DFT results

Q: What does DFT (r2SCAN) give for W impurity in HfC (#225) (rich limits set by the pure elements or spontaneous vacancies, ignoring other compounds) (remark: not checked against measurements)?
A: The equilibrium activation energy of diffusion as an interstitial, from its most stable site (Hf-rich) is 10.07 eV and the equilibrium activation energy of diffusion as an interstitial, from its most stable site (C-rich) is 11.52 eV.

Task: estimate the PBEsol on r2SCAN geometries result for dissolved Re in TiSi2 (Fddd) (rich limits set by the pure elements or spontaneous vacancies, ignoring other compounds) (remark: not checked against measurements).
Answer: equilibrium activation energy of diffusion as an interstitial, from its most stable site (Ti-rich) 3.69 eV and equilibrium activation energy of diffusion as an interstitial, from its most stable site (Si-rich) 5.70 eV

Q: What does optB86b-vdW on r2SCAN geometries give for Nb impurity in WN (#221) (rich limits set by the pure elements or spontaneous vacancies, ignoring other compounds) (remark: not checked against measurements; this route is in doubt)?
A: The equilibrium activation energy of diffusion as an interstitial, from its most stable site (W-rich) is 6.80 eV and the equilibrium activation energy of diffusion as an interstitial, from its most stable site (N-rich) is 7.73 eV.

Task: estimate the RPBE on r2SCAN geometries result for dissolved Pt in RuSi (Pm-3m) (rich limits set by the pure elements or spontaneous vacancies, ignoring other compounds) (remark: not checked against measurements).
Answer: equilibrium activation energy of diffusion as an interstitial, from its most stable site (Ru-rich) 7.07 eV and equilibrium activation energy of diffusion as an interstitial, from its most stable site (Si-rich) 7.54 eV

Q: What does RPBE on r2SCAN geometries give for dissolved Ag in MoC (P-6m2) (rich limits set by the pure elements or spontaneous vacancies, ignoring other compounds) (remark: not checked against measurements)?
A: The equilibrium activation energy of diffusion as an interstitial, from its most stable site (Mo-rich) is 7.96 eV and the equilibrium activation energy of diffusion as an interstitial, from its most stable site (C-rich) is 8.33 eV.

Task: estimate the PBEsol on r2SCAN geometries result for dissolved Re in MoN (Pnma) (rich limits set by the pure elements or spontaneous vacancies, ignoring other compounds) (remark: not checked against measurements; the perfect host can distort, which makes this less sure; this route is in doubt).
Answer: equilibrium activation energy of diffusion as an interstitial, from its most stable site (Mo-rich) 10.54 eV and equilibrium activation energy of diffusion as an interstitial, from its most stable site (N-rich) 11.61 eV

Q: What does RPBE on r2SCAN geometries give for Ir impurity in Zr (#194) (remark: the same calculation in r2SCAN missed its lab check; this route is in doubt)?
A: The equilibrium activation energy of diffusion as an interstitial, from its most stable site is 1.17 eV.

Task: estimate the RPBE on r2SCAN geometries result for In impurity in TiSi (#62) (rich limits set by the pure elements or spontaneous vacancies, ignoring other compounds) (remark: not checked against measurements).
Answer: equilibrium activation energy of diffusion as an interstitial, from its most stable site (Ti-rich) 6.85 eV and equilibrium activation energy of diffusion as an interstitial, from its most stable site (Si-rich) 5.37 eV

Q: What does optB86b-vdW on r2SCAN geometries give for dissolved V in TaC (Fm-3m) (rich limits set by the pure elements or spontaneous vacancies, ignoring other compounds) (remark: not checked against measurements)?
A: The equilibrium activation energy of diffusion as an interstitial, from its most stable site (Ta-rich) is 8.82 eV and the equilibrium activation energy of diffusion as an interstitial, from its most stable site (C-rich) is 9.42 eV.

Task: estimate the RPBE on r2SCAN geometries result for Ni impurity in ZrC (#225) (rich limits set by the pure elements or spontaneous vacancies, ignoring other compounds) (remark: not checked against measurements).
Answer: equilibrium activation energy of diffusion as an interstitial, from its most stable site (Zr-rich) 3.29 eV and equilibrium activation energy of diffusion as an interstitial, from its most stable site (C-rich) 2.41 eV

Task: estimate the optB86b-vdW on r2SCAN geometries result for Si impurity in Nb4N3 (#139) (rich limits set by the pure elements or spontaneous vacancies, ignoring other compounds) (remark: not checked against measurements).
Answer: equilibrium activation energy of diffusion as an interstitial, from its most stable site (Nb-rich) 3.68 eV and equilibrium activation energy of diffusion as an interstitial, from its most stable site (N-rich) 5.47 eV